Calculated properties

r2SCAN+rVV10 run on GeAsSe (#52) finished: electron occupation of the 4s subshell per germanium atom = 1.3, mean energy of the filled germanium 4s states measured from the valence band edge = -8.87 eV, electron occupation of the 4p subshell per germanium atom = 2.4, electron occupation of the 4s subshell per arsenic atom = 1.7, mean energy of the filled arsenic 4s states measured from the valence band edge = -9.92 eV, electron occupation of the 4p subshell per arsenic atom = 3.3
r2SCAN run on Y4Co2Ga5 (P2/m) finished: electron occupation of the 4p subshell per gallium atom = 2.2, mean energy of the filled gallium 4p states measured from the Fermi level = -2.39 eV
r2SCAN run on Fe3RhAs4 (#6) finished: electron occupation of the 4p subshell per arsenic atom = 3.6, mean energy of the filled arsenic 4p states measured from the Fermi level = -4.46 eV
r2SCAN+rVV10 run on C6H5Cl3KNO5Ru (P-1) finished: electron occupation of the 3p subshell per potassium atom = 6.0, mean energy of the filled potassium 3p states measured from the valence band edge = -12.06 eV, electron occupation of the 4d subshell per ruthenium atom = 6.2, mean energy of the filled ruthenium 4d states measured from the valence band edge = -2.85 eV, electron occupation of the 2p subshell per carbon atom = 2.4, mean energy of the filled carbon 2p states measured from the valence band edge = -5.85 eV
r2SCAN run on Ba(H2PO4)2 (Pccn) finished: electron occupation of the 2p subshell per oxygen atom = 5.1, mean energy of the filled oxygen 2p states measured from the valence band edge = -2.59 eV
r2SCAN+rVV10 run on CsPdHBr6 (#2) finished: electron occupation of the 5p subshell per cesium atom = 6.0, mean energy of the filled cesium 5p states measured from the valence band edge = -6.86 eV, electron occupation of the 4d subshell per palladium atom = 8.5, mean energy of the filled palladium 4d states measured from the valence band edge = -3.61 eV, electron occupation of the 1s subshell per hydrogen atom = 0.6, mean energy of the filled hydrogen 1s states measured from the valence band edge = -5.96 eV
r2SCAN run on Sr5LaMg6 (Immm) finished: electron occupation of the 5d subshell per lanthanum atom = 3.2, mean energy of the filled lanthanum 5d states measured from the Fermi level = -0.99 eV, electron occupation of the 4f subshell per lanthanum atom = 0.1, mean energy of the filled lanthanum 4f states measured from the Fermi level = -0.45 eV
r2SCAN+rVV10 run on C16H38I2N4O2 (#2) finished: electron occupation of the 2p subshell per carbon atom = 2.9, mean energy of the filled carbon 2p states measured from the valence band edge = -5.21 eV, electron occupation of the 1s subshell per hydrogen atom = 0.6, mean energy of the filled hydrogen 1s states measured from the valence band edge = -5.51 eV, electron occupation of the 2p subshell per oxygen atom = 5.0, mean energy of the filled oxygen 2p states measured from the valence band edge = -4.06 eV
r2SCAN+rVV10 run on Ag4TiSe4 (I-42m) finished: electron occupation of the 4d subshell per silver atom = 9.8, mean energy of the filled silver 4d states measured from the valence band edge = -3.74 eV, electron occupation of the 3d subshell per titanium atom = 2.8, mean energy of the filled titanium 3d states measured from the valence band edge = -2.43 eV, electron occupation of the 4p subshell per selenium atom = 4.8, mean energy of the filled selenium 4p states measured from the valence band edge = -3.07 eV
r2SCAN+rVV10 run on CuMnTe4 (P2/m) finished: electron occupation of the 3d subshell per copper atom = 9.7, mean energy of the filled copper 3d states measured from the Fermi level = -3.50 eV, electron occupation of the 3d subshell per manganese atom = 5.4, mean energy of the filled manganese 3d states measured from the Fermi level = -3.49 eV, electron occupation of the 5s subshell per tellurium atom = 1.9, mean energy of the filled tellurium 5s states measured from the Fermi level = -11.58 eV
r2SCAN run on YPdCu (Cmcm) finished: electron occupation of the 4d subshell per yttrium atom = 2.0, mean energy of the filled yttrium 4d states measured from the Fermi level = -2.48 eV, electron occupation of the 4d subshell per palladium atom = 9.3, mean energy of the filled palladium 4d states measured from the Fermi level = -3.58 eV, electron occupation of the 3d subshell per copper atom = 9.8, mean energy of the filled copper 3d states measured from the Fermi level = -2.76 eV
r2SCAN+U run on Rb4NpO5 (I4) finished: electron occupation of the 2p subshell per oxygen atom = 4.8, mean energy of the filled oxygen 2p states measured from the valence band edge = -1.60 eV